## AgCdF₆ [P1̄]
r2SCAN+rVV10 results
atomic volume: 13.5 Å³ per atom

## V4C [I41/amd], interstitial S
r2SCAN results
remark: with one C atom pushed out of its site, with the framework broken
interstitial sulfur binding energy: 0.51 eV

## MgCu8 [I4/mmm], (211) surface
r2SCAN results
surface energy: 1.58 J/m²

## Mg2MnWO6 [R3], start: HSE06
spin-polarised G0W0@HSE06 results
HSE06+G0W0 offset of the lowest empty d level above the conduction band minimum: 0.00 eV

## BaIrAgH₆ [F4̄3m]
HSE06 results
calculated band-gap energy: 4.41 eV

## BaSn₂ [P3̄m1]
rev-vdW-DF2 results
formation energy from the elements: -0.66 eV/atom

## half-Heusler TaRhSn
r2SCAN results
theoretical density: 11.47 g/cm^3
energy relative to competing phases: -111 meV/atom
cohesive energy: 6.08 eV/atom

## In₄AsTe₃ [I4/mmm]
r2SCAN+rVV10 results
atomic volume: 27.8 Å³ per atom